Simulation summary

- cubic BiRhSe (space group P2₁3), N_Se: r2SCAN with HSE06 band edges transition level above valence band (+1/0) 0.38 eV, transition level below conduction band (+1/0) 0.33 eV, transition level above valence band (0/-1) 0.53 eV, transition level below conduction band (0/-1) 0.18 eV
- beta-Si₃N₄, C_N: HSE06 net spin moment (charge +1) 0 μB, net spin moment (charge 0) 1 μB, net spin moment (charge -1) 0 μB
- Ca5AgO6 (space group C2/m), (10-1) surface, ending in O over Ca5AgO4, from the bulk band edges: r²SCAN ionization energy 4.2 eV
- Ti₃Al₀.₂₅Ge₀.₇₅C₂ (space group P6₃/mmc), randomly mixed alloy: r²SCAN volume 12 Å³/atom